Computed values

Crystal; Space group; Case; Method; Remark; Result
Al6La; Pm-3m, no. 221; -; GGA-PBEsol; -; lowest zone-center optical phonon frequency (negative if imaginary) -98.94 cm⁻¹
InGaS2; P-6m2; -; PBE+D3; -; lowest zone-center optical phonon frequency (negative if imaginary) 43.13 cm⁻¹
WO3 (tungsten trioxide); Pm-3m, no. 221; uniaxial strain ∥ [001]: -1.5%; vdW-DF-cx; -; lowest zone-center optical phonon frequency (negative if imaginary) -280.4 cm⁻¹
SrHF (strontium hydride fluoride); F-43m, no. 216; biaxially strained by +1.5% in the (001) plane, cell otherwise fixed; GGA-PBEsol; -; "lowest zone-center optical phonon frequency (negative if imaginary) 206.2 cm⁻¹; average high-frequency dielectric constant 2.805"
SnSb (tin antimonide); P6/mmm, no. 191; -; r²SCAN; -; lowest zone-center optical phonon frequency (negative if imaginary) 32.00 cm⁻¹
ordered Ta0.5Nb1.5AsN; Pmm2, no. 25; -; r²SCAN; -; lowest zone-center optical phonon frequency (negative if imaginary) 69.81 cm⁻¹
2H-silicon; -; uniaxial strain ∥ [1-100]: -1.2%; GGA-PBE; -; lowest zone-center optical phonon frequency (negative if imaginary) 101.2 cm⁻¹
CGe5; P-62m, no. 189; -; DFT-LDA; -; lowest zone-center optical phonon frequency (negative if imaginary) 63.22 cm⁻¹
NiSi (nickel monosilicide); Pmmn, no. 59; -; MACE-MPA-0 (machine-learned potential); doubtful; lowest zone-center optical phonon frequency (negative if imaginary) 155.7 cm⁻¹
ordered CoGa0.5Al0.5; P4/mmm, no. 123; uniaxial strain ∥ [110]: +1%; GGA-PBEsol; -; lowest zone-center optical phonon frequency (negative if imaginary) 189.7 cm⁻¹
AlInN3Y; P2_1, no. 4; -; MACE-MPA-0 (machine-learned potential); -; lowest zone-center optical phonon frequency (negative if imaginary) 100.1 cm⁻¹
Co2In9K; P6/mmm, no. 191; at a pressure of 0.5 GPa; GGA-PBE; -; lowest zone-center optical phonon frequency (negative if imaginary) 28.61 cm⁻¹
ordered MoSe1.5Te0.5; P3m1, no. 156; -1.2% (0001) biaxial strain; PBE+D3(BJ); -; lowest zone-center optical phonon frequency (negative if imaginary) 31.24 cm⁻¹
MoO8RuTiW; Pm, no. 6; -; PET-OMat-S (machine-learned potential); doubtful: it relaxed to a cell whose proportions differ from the given one's by over 8%; lowest zone-center optical phonon frequency (negative if imaginary) -68.66 cm⁻¹
As4B3In; P-43m, no. 215; -; PBE+D3; -; lowest zone-center optical phonon frequency (negative if imaginary) 95.65 cm⁻¹
C5Si3Ti2; P3m1, no. 156; at a pressure of 20 GPa; GGA-PBEsol; -; lowest zone-center optical phonon frequency (negative if imaginary) 64.34 cm⁻¹